{"formula": "In₂GaAlP₄", "sg": "R3m", "case": "under 1 GPa pressure", "xc": "GFN1-xTB (tight binding)", "volume per atom [A^3/atom]": 24}
{"formula": "Cs2NiP2O7", "sg": "Cc", "xc": "PBE+U", "volume per atom [A^3/atom]": 20}